First-principles data

- YbCoNiSi2 in F222: HSE06 hybrid DFT (remark: doubtful: it includes the strain energy of another functional's geometry) enthalpy of mixing ΔH_mix from the I4/mmm end members YbNi2Si2 and YbCo2Si2 -27.08 meV per atom